Calculated properties

| Crystal | Space group | System | Theory | Wavenumber of the lowest-lying optical phonon at the Brillouin zone centre (negative if imaginary) [cm⁻¹] |
|---|---|---|---|---|
| ordered In₀.₄Al₀.₆Sb | I4̄m2, #119 | at 1 gigapascals | PBEsol | 35.35 |
| AgTlTe | P6̄m2, #187 | - | MACE-MPA-0 (machine-learned potential) | 18.45 |